1. diamond cubic Si (Fd-3m), B on Si's site next to In on Si's site, charge -1, C3v symmetry, local vibrational mode: the only one, 2-fold degenerate: HSE06 at r2SCAN's lattice harmonic frequency calculated in the 64-atom host supercell with one k-point 663 1/cm
2. SiC adsorbate on Ir(111): RPBE//rev-vdW-DF2 (remark: the same calculation in rev-vdW-DF2 missed its lab check) E_form (ref. CH4(g), SiH4(g), H2(g)) 1.03 eV